According to r2SCAN meta-GGA, CoGa2MgSr (P4/mmm) (AFM, alternating (001) planes) (remark: doubtful: the average over energy may be far from the value at the Fermi level itself, and can even change the other way) has a density of states within about 0.4 eV of the Fermi energy of 0.503 states/eV per atom.

At the DFT-LDA level, O2V (Pa-3) (same cell size and shape as SnO2) shows a density of states within about 0.4 eV of the Fermi energy of 0.741 states/eV per atom, a spin polarisation in the vicinity of the Fermi level of 99.51 % and a maximum spin magnetic moment on a single atom of 1.233 μB.

According to r2SCAN+rVV10, Cd4MnRh2 (P4/mmm) has a density of states within about 0.4 eV of the Fermi energy of 0.439 states/eV per atom and a maximum spin magnetic moment on a single atom of 4.249 μB.

At the r2SCAN meta-GGA level, AlCuIrNb (P42/mmc) shows a density of states within about 0.4 eV of the Fermi energy of 0.483 states/eV per atom and a configurational energy (F-43m ordering taken as zero) of 161.1 meV/atom.

At the r2SCAN meta-GGA level, HT-GePtTi (Pnma) ((001) biaxial strain, ε = -0.75%) (remark: doubtful: the average over energy may be far from the value at the Fermi level itself, and can even change the other way) shows a density of states within about 0.4 eV of the Fermi energy of 0.395 states/eV per atom.

At the HSE06 hybrid DFT level, Co6NbNi5 (Cmmm) shows a density of states within about 0.4 eV of the Fermi energy of 0.370 states/eV per atom, a spin polarisation in the vicinity of the Fermi level of -16.35 % and a maximum spin magnetic moment on a single atom of 2.264 μB.

According to r2SCAN meta-GGA, Fe2Ni5Pd5 (Pmm2) (Pmm2-ordered, unlike-pair fraction 67%) has a density of states within about 0.4 eV of the Fermi energy of 0.772 states/eV per atom, a spin polarisation in the vicinity of the Fermi level of -66.15 %, a maximum spin magnetic moment on a single atom of 3.381 μB and a total energy with respect to the Pmmm configuration with 67% unlike-atom pairs of 3.306 meV/atom.

At the HISS level, CdMgNSc (P21/m) (Pm-ordered, unlike-pair fraction 56%) shows a density of states within about 0.4 eV of the Fermi energy of 0.272 states/eV per atom.

According to DFT (PBEsol), Co4Ga2MnV (R-3m) ((0001) biaxial strain, ε = +3%) has a density of states within about 0.4 eV of the Fermi energy of 0.703 states/eV per atom, a spin polarisation in the vicinity of the Fermi level of 32.78 %, a maximum spin magnetic moment on a single atom of 2.989 μB, an elastic strain energy of 25.42 meV/atom and an average in-plane stress (tensile positive) of 11.37 GPa.

According to LAK, Se8Sn4Te2Ti (P3m1) has a density of states within about 0.4 eV of the Fermi energy of 0.264 states/eV per atom.

According to HSE06 hybrid DFT, Fe3Ni6PdPt2 (Pmm2) has a density of states within about 0.4 eV of the Fermi energy of 0.301 states/eV per atom, a spin polarisation in the vicinity of the Fermi level of -34.80 % and a maximum spin magnetic moment on a single atom of 3.639 μB.

According to N12, PtSe8Sn2Ti (P2/m) (pressure: 2 GPa) has a density of states within about 0.4 eV of the Fermi energy of 0.283 states/eV per atom.